When interstitial hydrogen near the Si(001)/SiO2 interface (model 2) (bonded to 2 Si (charge +1) or 1 Si (charge -1), 0.1 Å into Si from interface 2) is calculated with TASK (remark: one site in one model; shallow levels aren't counted; includes a wider rearrangement of the stack; its depth differs with its charge), the stable defect charge at EF − EV = 0, with EV that of Si is 1 e and the stable charge q with the Fermi energy at the bottom of the Si conduction band is -1 e.